When a Nb dopant on a W site (Nb_W) (site 2 of 2) in HfW3C4 (P-1, #2) (1 out of 12) is calculated with SCAN+rVV10 (remark: doubtful: it includes the strain energy of another functional's geometry), the energy of substitution is -2.3 eV.
When Mn4RhCo3(100) (I4/mmm, #139) (4.0 Å thick film) is calculated with PBEsol+SOC, the workfunction is 4.1 eV.
We ran BEEF-vdW on Lu4Pd3PtSi4 (C2, #5) and found that its density of electronic states g(E) within roughly 0.4 eV on either side of the Fermi level is 0.564 states/eV per atom.
When KClF2(11-20) (R-3m, #166) (13.0 Å thick film) is calculated with r2SCAN meta-GGA, the CBM depth below vacuum is 3.1 eV.